Computed values

MACE-MPA-0 (machine-learned potential) run on ordered Hf0.25Zr0.75SiO (No. 107) finished: E_f = -1.8 eV/atom
DFT (PBE) run on ordered Ta0.5Nb0.5P (No. 187) finished: E_f = -0.7 eV/atom
DFT (PBEsol) run on ordered In0.5Al0.5P0.5Sb0.5 (No. 160) finished: E_f = -0.2 eV/atom
DFT (PBEsol) run on HfTaNi6 (P-6m2) finished: E_f = -0.5 eV/atom